Computed values

| Crystal | Symmetry | Case | Method | Remark | Result |
|---|---|---|---|---|---|
| Pt2ZrS6 | C2/m, no. 12 | - | r2SCAN+D3(BJ) | - | calculated VBM–CBM gap 1.19 eV |
| HgLi2Br4 | P-42m, no. 111 | - | r2SCAN+D3(BJ)-ATM | - | lowest Γ-point phonon frequency excluding acoustic modes (imaginary reported as negative) 34.31 cm⁻¹; ⟨ε∞⟩ 3.422; direction-averaged n(0) 1.850; ne − no 0.006 |
| half-Heusler RhScTe | - | +0.75% (001) biaxial strain | PBEsol+DMFT | - | largest long-lived d-shell local moment in the paramagnetic state 0.015 μB; maximum instantaneous local moment of a d shell 1.104 μB |
| TaH | Cccm, no. 66 | - | WC | - | density of states within about 0.2 eV of the Fermi energy 0.243 states/eV per atom; ⟨vF⟩ 6.452 10⁵ m/s |
| Ba2LuO3Cl | P4/nmm | - | MACE-MPA-0 (machine-learned potential) | - | compression modulus 61 GPa |
| Cs3O4F | I4/mmm, no. 139 | in the Rb3O4F lattice | DFT (PBEsol) | - | lowest Γ-point phonon frequency excluding acoustic modes (imaginary reported as negative) 22.20 cm⁻¹ |
| Pb5Se4Te | R-3m, no. 166 | at p = 6 GPa | r2SCAN meta-GGA | without LO-TO splitting | ω_max(Γ) 166 cm⁻¹ |
| AgZr | P-3m1 | - | LAK | doubtful: it relaxed to a cell whose proportions differ from the given one's by over 8% | calculated VBM–CBM gap 0.00 eV |
| Al2Cd2Se5 | P-3m1, no. 164 | - | SCAN | - | electron band mass 0.16 m0 |
| AlGaZnS3O | P1, no. 1 | - | DFT (PBEsol) | - | compression modulus 60 GPa |
| Sn3Mg2S3Se2 | R-3m, no. 166 | - | BLYP | - | mean atomic volume 25.3 A^3/atom |
| Al3Ru2 | I4/mmm, no. 139 | -1.5% (110) biaxial strain | PET-MAD-S 1.6 (machine-learned potential) | - | strain energy Es 7.822 meV/atom; average in-plane stress (σxx + σyy)/2 (tensile > 0) -6.173 GPa |
| ZnCd3Te4 | Amm2, no. 38 | ε_[100] = -1.5%, uniaxial | PBE0-1/3 | - | mean atomic volume 33.2 A^3/atom |
| Al3ZnSc2 | P63/mmc, no. 194 | - | DFT (PBEsol) | - | lowest Γ-point phonon frequency excluding acoustic modes (imaginary reported as negative) 102.7 cm⁻¹; basal-plane resistivity due to electron-phonon scattering at room temperature 38.29 μΩ·cm; phonon resistivity ρph parallel to c at room temperature 23.43 μΩ·cm; λe-ph 0.406; electron mean free path at room temperature 4.368 nm |
| VW2Si2Ge | Cmmm, no. 65 | - | PBEsol+DMFT | - | largest long-lived d-shell local moment in the paramagnetic state 0.246 μB; maximum instantaneous local moment of a d shell 1.855 μB; mass enhancement factor 1.107 |
| GaCuC4PN3 | R3m, no. 160 | - | GAM | - | ⟨ε∞⟩ 2.859; direction-averaged n(0) 1.691; ne − no 0.231 |